1. GeBi₂Sb₂Te₇ (space group No. 156), -1.6% (0001) biaxial strain: optB88-vdW volume per atom 34.0 Å³/atom
2. zirconium oxide (ZrO₂) (space group No. 29), +2% (100) biaxial strain, out-of-plane dimension fixed: PET-OMat-S (machine-learned potential) strain energy 13.61 meV per atom, mean in-plane stress σ_∥ (positive = tensile) 8.947 GPa
3. MnCoPd₃Ni₃ (space group No. 115), +1.5% (100) biaxial strain: DFT-PBEsol volume per atom 12.5 Å³/atom
4. NaPbAs (space group P4/nmm): DFT-PBEsol DOS within ~0.2 eV of E_F 0.343 states/eV per atom